Formula; System; Functional; Alloy formation energy referenced to the corresponding Pb4SSe2Te and Ge4SSe2Te sheets [meV/atom]
PbGe3SSe2Te; 2D slab; PBE; 30.87